Computed values

At the rev-vdW-DF2//r2SCAN+rVV10 level, atomic Cl adsorbed on α-cristobalite SiO2(101) with 4.9 NH2 per nm² (at an adsorbate coverage of 0.61 per square nanometre) (remark: not checked against measurements; the surface is metastable, as it has a lower form) shows an adsorption energy, defined as E(adsorbate/surface) − E(surface) − E(free adsorbate) of -0.99 eV and an adsorption energy relative to ½ Cl2 of 0.43 eV.
At the r2SCAN+rVV10 level, a single Mo adatom on Ir-substituted Ru(0001) (Ir in 1/4 of the top layer) (remark: this method missed its lab check on metal adatoms; the program warned about an electronic state; the added element's arrangement is assumed) shows an adsorption energy referenced to the isolated gas-phase atom (negative if bound) of -4.964 eV.